First-principles data

r2SCAN predicts that LuSc2WRu4 (Fd-3m) has a mean atomic volume of 16.3 A^3/atom.